crystal  space group  system  functional  remark  E_form [eV]
tetragonal Y3AgGa12 intermetallic  P4/mmm, tetragonal  neutral Ag on the Y site (site 2 of 2), 32-atom supercell, referenced to the pure elements  TM  doubtful: it includes the strain energy of another functional's geometry  3.2
Mg3Y3CuZnGa  P3  neutral Mg vacancy, 27-atom cell, from the pure elements  LDA  doubtful: it includes the strain energy of another functional's geometry  1.9
monoclinic TiCu6Al6 intermetallic  C2/m, monoclinic  neutral Cu-site vacancy (site 1 of 2), 26-atom supercell, referenced to the pure elements  MACE-MPA-0 (machine-learned potential)  -  1.1
rhombohedral Pb7S6Se  R-3, rhombohedral  neutral S on the Pb site (next to 5 S and 1 Se), 28-atom supercell, referenced to the pure elements  PET-MAD-S 1.6 (machine-learned potential)  -  2.6